DFT results

Formula & Symmetry & Method & Result \\
\hline
RbLiSi$_{2}$O$_{5}$ & P2$_{1}$, no. 4 & r2SCAN+SOC & valence-band spin splitting Δ$_{v}$ 1 meV; conduction band spin-splitting energy 0.00 meV \\
Mn$_{2}$PtN & Pmmn, no. 59 & r2SCAN meta-GGA & theoretical bandgap 0.00 eV \\